Simulation summary

[AM05] CHf2N4W3 (P3m1): density of states within about 0.2 eV of the Fermi energy = 0.357 states/eV per atom
[PBEsol] Hf2TaW3 (P4/mmm), on the lattice of TaNb2W3: density of states within about 0.2 eV of the Fermi energy = 1.188 states/eV per atom